Q: What does r²SCAN give for an O atom (bonded to 2 Ga and 1 Zn; 2.91 Å from the defect) at an O vacancy holding one H (charge +1; as H on metal; the missing O was bonded to 1 Ga and 2 Zn; nearest metals Ga at 1.8 Å, Zn at 2.1 Å, Zn at 2.8 Å, Zn at 3.2 Å and Zn at 3.3 Å) in amorphous oxide with a metal composition of In:Ga:Zn = 1:1:4 (remark: not checked against measurements; a learned potential made the glass; without the cell's charged background, about 0.2 eV higher per unit of positive charge; with the core hole its sign may differ)?
A: The initial-state O 1s binding-energy shift (relative to its element's mean in the defect-free film) is 0.48 eV and the initial-state O 1s binding-energy shift (relative to the same atom without the defect) is 0.20 eV.

Q: What does r²SCAN+rVV10 give for the ligand transfer O* + CCl4 → O-CCl3* + Cl*, which hands Cl to a top W atom (originally bonded to 5 O) on clean (001) facet of m-WO3 (surface unit cell of 1.08 nm²)?
A: The zero-point correction to the adsorption energy before reaction is 0.02 eV and the zero-point correction to the reaction energy (from the separated reactants to the product) is 0.05 eV.

Q: What does r²SCAN-D4//ωB97X-D3(BJ) give for gas-phase ligand exchange between Ta(CH3)3Cl2 and Ga(CH3)3 to form Ta(CH3)4Cl and Ga(CH3)2Cl (remark: not checked against measurements; a lower saddle may exist)?
A: The transition-state enthalpy at 298 K (relative to the separated reactants, singlet path, step 1 of 2) is 11.7 kJ/mol.

Task: estimate the LAK on r²SCAN geometries result for an H atom (of a hydroxyl; nearest O at 0.989 and 1.76 Å; its O has Ga at 1.96 Å (which has 5 O), In at 2.13 Å (6 O)) at interstitial H (charge +1; as a hydroxyl; nearest metals Ga at 2.5 Å, Ga at 2.6 Å, In at 2.7 Å, Ga at 3.2 Å and Ga at 3.4 Å) in amorphous indium gallium oxide with an atomic In:Ga ratio of 1:5 (remark: such values missed their lab check, which had only other elements; a learned potential made the glass; includes a lasting rearrangement of the glass).
Answer: quadrupole coupling C_Q of ²H 0.219 MHz and field-gradient asymmetry η 0.12

Task: estimate the r²SCAN+rVV10 result for a parallel bilayer of MgI2 in AbC CaB stacking (stacking notation starts at the bottom, capitals mark anions) (remark: not checked against measurements).
Answer: energy relative to AbC AbC stacking 63.59 meV per unit cell and interlayer spacing between the facing atomic planes 4.254 Å

Q: What does HSE06 on r²SCAN geometries give for a Zn atom (bonded to 4 O and 1 H; to 4 O without the defect; 1.88 Å from the defect) at an O vacancy with one H 2.8 Å away (charge -1; as H on metal; the missing O was bonded to 1 Ga and 2 Zn; the metals nearest to the vacant site are Zn at 1.5 Å, Ga at 1.6 Å, Zn at 1.9 Å, Zn at 3.2 Å and Zn at 3.5 Å) in amorphous gallium zinc oxide with an atomic Ga:Zn ratio of 1:5 (remark: such values missed their lab check; a learned potential made the glass; metals trap two of the electrons, and in HSE06 such forms are almost never as stable as charge +1)?
A: The quadrupole coupling C_Q of ⁶⁷Zn is -10.0 MHz.

Task: estimate the rev-vdW-DF2//r²SCAN+rVV10 result for the reaction O-VO(OiPr)2* + H2O + H2O → O-VO(OH)(OiPr)* + iPrOH + H2O (co-reactant's ligand exchange; following O-H* + VO(OiPr)3 → O-VO(OiPr)2* + iPrOH; the grafted V is bonded to one O of the surface) on hydroxylated α-cristobalite SiO2(101) with 4.9 single silanols per nm² (surface cell area 1.63 nm²) (remark: not checked against measurements).
Answer: co-adsorption energy of both molecules before reaction (negative if bound) -1.28 eV, reaction energy (from the separated reactants to the separated products) 0.41 eV, reaction energy (from the separated reactants to the separated products, at the best site found) 0.31 eV, reaction energy (from the separated reactants to the adsorbed products, before desorption) -0.69 eV and desorption energy of both gaseous products 1.10 eV

Task: estimate the B2GP-PLYP-D3(BJ)//ωB97X-D3(BJ) result for the gas-phase dissociative electron attachment e⁻ + MoCl2(NCMe) → MoCl(NCMe)⁻ (rearranged) + Cl (NCMe: acetonitrile) (remark: not checked against measurements).
Answer: thermochemical threshold energy at 0 K 2.84 eV

Q: What does harmonic transition-state theory on optB88-vdW//rev-vdW-DF2 give for the reaction CH3* → CH2* + H* on Si-terminated NbSi2(10-12) precovered with 7.8 CH3 per nm² (1.53 nm² surface supercell) (remark: the same calculation in rev-vdW-DF2 missed its lab check on clean surfaces' barriers; the surface itself rearranges; an adsorbed state may be short-lived; the layer rearranges into a higher form than its reference, and a lower one may exist; may include a further rebuilding of the surface)?
A: The log10 of the backward rate constant in s⁻¹ (300 °C, per site at unit coverages) is 6.5.

Task: estimate the ωB97M-V/SMD//B3LYP-D4 result for the intermediate in the aqueous cleavage of the Si-O bond of Si((CH2)3NH2)(OH)2-OSiH3 (a cluster model of a low-k film or a silane's monolayer) by H3PO4 (3 further explicit waters, etchant at 1 mol/L, associative path; at this point: adduct).
Answer: Si-O Wiberg bond order (bond to the leaving group) 0.57, intrinsic atomic orbital charge on the central Si 1.76 e and intrinsic atomic orbital charge on the leaving O -1.04 e

Task: estimate the r²SCAN result for vacancy-mediated iridium diffusion in pentatitanium trisilicide (space group P6_3/mcm, #193) (occupying the Ti lattice site, associated with a missing Ti atom).
Answer: magnetic moment of Ir (at the transition state) 0.04 μB, relaxation volume (at the transition state) -3.1 Å³, shortest Ir-Si distance (at the transition state) 2.47 Å and shortest Ir-Ti distance (at the transition state) 2.58 Å

Q: What does GGA-PBEsol give for an adsorbed 5-atom Mo cluster on the clean hexagonal La2O3 (0001) facet (most stable configuration found, no reaction with the surface) (remark: the same calculation in r2SCAN+rVV10 missed its lab check; the program warned about an electronic state)?
A: The energy to detach one atom as an isolated adatom is 3.98 eV.

Task: estimate the optB86b-vdW on r²SCAN geometries result for manganese incorporated on the vanadium sublattice (Mn_{V}) in divanadium nitride (space group P-31m, #162) (chemical-potential range limited by precipitation of the pure elements or by vacancies forming spontaneously, without other compounds as competing phases) (remark: not checked against measurements).
Answer: solution energy (V-rich, Mn from bulk Mn) 1.22 eV and solution energy (N-rich, Mn from bulk Mn) -0.43 eV

Task: estimate the PBEsol on r²SCAN geometries result for vacancy-mediated bismuth diffusion in titanium nitride (space group Fm-3m, #225) (occupying the Ti lattice site, associated with a missing Ti atom) (remark: not checked against measurements; activation energies built on it missed their lab check).
Answer: migration barrier (in all three dimensions) 3.72 eV and top of the highest hop in which the guest moves (above the lowest guest-vacancy pair) 2.30 eV

Task: estimate the r²SCAN result for an O atom (bonded to 1 In and 3 Zn; 3.35 Å from the defect) at interstitial H (charge -1; as H on metal; nearest metals Zn at 1.7 Å, Zn at 1.8 Å, Zn at 1.9 Å, Zn at 2.4 Å and Ga at 3.1 Å) in amorphous oxide with a metal composition of In:Ga:Zn = 1:3:6 (remark: such values missed their lab check; a learned potential made the glass; usually not the lowest form at this charge; includes a lasting rearrangement of the glass).
Answer: quadrupole coupling C_Q of ¹⁷O -2.55 MHz and field-gradient asymmetry η 0.47

Task: estimate the r²SCAN+rVV10//rev-vdW-DF2 result for SiBr4 adsorbed on Si-terminated Mo3Si(110) precovered with 11.8 Si per nm² (1.35 nm² cell) (remark: the same calculation in rev-vdW-DF2 missed its lab check on clean surfaces; it binds differently on the clean surface).
Answer: change in adsorption energy from the clean surface (positive if weaker) 0.09 eV

Task: estimate the harmonic transition-state theory on r²SCAN+rVV10//rev-vdW-DF2 result for the reaction Mo(CH2CHCH2)Cp(CO)2* + H* → MoCp(CO)2* + CH3CHCH2* on Mo(321) (remark: the same calculation in rev-vdW-DF2 missed its lab check on barriers; the saddle is only one stage's, and another may be higher; the barrier may be far too high, as the path may not begin at the reactant's lowest pose; DFT didn't follow the whole path).
Answer: log10 of the backward rate constant in s⁻¹ (300 °C, per site at unit coverages) -2.7

Task: estimate the HSE result for beryllium incorporated on the yttrium sublattice (Be_{Y}) in YAl3N4 (space group Cm, #8) (ordered compound, μ_i set to the pure elements) (remark: a hybrid suits this metal reservoir poorly; not checked against measurements).
Answer: formation energy with Fermi level in mid gap 0.95 eV, most stable charge with Fermi level in mid gap -1 e, formation energy with Fermi level at valence band top (charge +1) -0.26 eV and formation energy with Fermi level at valence band top (charge -1) 2.82 eV

Q: What does r²SCAN+rVV10 give for a Hf atom (in a molecule with no bond to the surface; bonded to O and 11 C) of intact adsorbed Hf(MeCp)2Me(OMe) on β-Si3N4(0001) surface with 6.0 NH2 and 6.0 NH groups per nm² (areal coverage of 0.67 per square nanometer)?
A: The bond length Hf-O is 1.93 Å, the shortest bond length Hf-C is 2.25 Å, the longest bond length Hf-C is 2.56 Å and the height above the adsorbate-free surface's top heavy atom is 4.0 Å.

Task: estimate the DFT-LDA result for polar orthorhombic (Pca21) Hf0.5Zr0.5O2 with Ti on 12.5% of the cation sites ((001) thin film under -2% epitaxial strain, equal biaxial, one Hf14Zr14Ti4O64 SQS supercell, single-domain, Cartesian 1 along the longest lattice vector of the polar cell, 3 along +P with fluorite as the zero of polarization) (remark: not checked against measurements).
Answer: elastic constant C44 90 GPa, elastic constant C55 103 GPa and elastic constant C66 152 GPa

Task: estimate the r²SCAN result for bismuth incorporated on the yttrium sublattice (Bi_{Y}) in cubic yttrium oxide (Y site with 6 O ligands, mean bond length 2.28 Å, net spin moment 0 μB when the charge is -2 and 1 μB when it is -3, metastable geometry at charge -3) (remark: one charge is never the lowest (negative U); one charge would lose its carrier to a band; from an extrapolated curve; such barriers missed their lab check, and real ones can be far lower).
Answer: Marcus capture barrier (electron capture at charge -2) 0.46 eV

Q: What does r²SCAN give for an O atom (bonded to 2 Ga and 1 Zn; 2.48 Å from the defect) at interstitial H (charge -1; as H on metal; nearest metals Ga at 1.7 Å, In at 2.2 Å, Ga at 2.8 Å, Zn at 2.9 Å and In at 3.0 Å) in amorphous oxide with a metal composition of In:Ga:Zn = 2:3:1 (remark: not checked against measurements; a learned potential made the glass; usually not the lowest form at this charge; includes a lasting rearrangement of the glass; without the cell's charged background, about 0.2 eV higher per unit of positive charge; with the core hole its sign may differ)?
A: The initial-state O 1s binding-energy shift (relative to its element's mean in the defect-free film) is -0.07 eV and the initial-state O 1s binding-energy shift (relative to the same atom without the defect) is -0.03 eV.

Task: estimate the r²SCAN+rVV10 result for the ligand transfer F* + SiF2Cl2 → Cl* + SiF3Cl, which hands Cl to a top Hf atom (originally bonded to 5 F and 3 O) on fluorinated monoclinic HfO2(-111), with 18.3 F per nm² (1.31 nm² cell) (remark: not checked against measurements; the starting site has a lower form; the surface is metastable, as it has a lower form).
Answer: adsorption energy before reaction (negative if bound) -0.55 eV, reaction energy (from the separated reactants to the adsorbed products, before desorption) -0.12 eV and reaction energy (from the separated reactants to the separated products, in the surface's lowest form found) -0.13 eV

Q: What does r²SCAN give for an O vacancy near the interface of HfO2/SiO2 on Si(110) (1.2 Å into the amorphous SiO2 from interface 1, the upper (110) face of Si against SiO2, at a site bonded to 2 Si, Fermi level at the VBM of Si, against O2 molecules) (remark: one site in one model; the defect moves or rebonds away from this site; not checked against measurements)?
A: The formation energy (charge 0) is 5.25 eV.